When a neutral Ar interstitial defect in BaZnGa2Al (I-4m2) (25-atom cell, μi = μi(pure element)) is calculated with GGA-PBEsol, the E_f is 4.81 eV.
We ran MACE-MPA-0 (machine-learned potential) on a neutral Sn vacancy (site 1 of 3) in Ca2RhIr3Sn4 (P-4m2) (30-atom cell, from the pure elements) and found that its E_f is 2.07 eV.
When a neutral O interstitial in Cd2Zn5S5Se2 (R3m) (42-atom cell, from the pure elements) is calculated with r2SCAN meta-GGA, the E_f is 0.36 eV.
We ran SevenNet-0+D3(BJ) (machine-learned potential) on a neutral Se vacancy (site 3 of 3) in Hf2Zr2S5Se3 (Pm) (24-atom cell, from the pure elements) and found that its E_f is 2.72 eV.
We ran MACE-MPA-0 (machine-learned potential) on a neutral In-on-Cu antisite (site 4 of 4) in AgCu3In (P-1) (30-atom cell, from the pure elements) and found that its E_f is 0.31 eV.
We ran LAK on a neutral Pt-site vacancy in Pt2B (Fddd) (24-atom simulation cell, B-rich chemical potentials) (remark: doubtful: it includes the strain energy of another functional's geometry) and found that its E_f is 0.41 eV.
When a neutral Se antisite on the Pb site (site 5 of 5) in Mg2Pb5S5Se2 (Cm) (42-atom cell, μi = μi(pure element)) is calculated with r2SCAN+rVV10 (remark: doubtful: it includes the strain energy of another functional's geometry), the E_f is 2.55 eV.
We ran r2SCAN+D3(BJ)-ATM on a neutral Sc-site vacancy (next to 2 Ge, 10 Sc and 3 Te) in Sc10Ge3Te3 (P-62m) (32-atom cell, μi = μi(pure element)) and found that its E_f is 1.76 eV.
When a neutral Mo antisite on the Te site (site 2 of 4) in TaMo3S4Te4 (Pm) (24-atom cell, μi = μi(pure element)) is calculated with vdW-DF2 (remark: doubtful: it includes the strain energy of another functional's geometry), the E_f is 2.09 eV.
When a neutral Au antisite on the Ca site in Ca2AuCuP2 (P-6m2) (24-atom cell, μi = μi(pure element)) is calculated with HSE06 hybrid DFT (remark: doubtful: it includes the strain energy of another functional's geometry), the E_f is 3.50 eV.
We ran MACE-MPA-0 (machine-learned potential) on a neutral Se-on-Te antisite (site 1 of 3) in Cd8SSe2Te5 (Pmm2) (32-atom cell, from the pure elements) and found that its E_f is -0.31 eV.
We ran HSE06 hybrid DFT on a neutral Se-site vacancy (site 3 of 3) in Zn8S5Se3 (R3m) (48-atom cell, μi = μi(pure element)) (remark: doubtful: it includes the strain energy of another functional's geometry) and found that its E_f is 3.49 eV.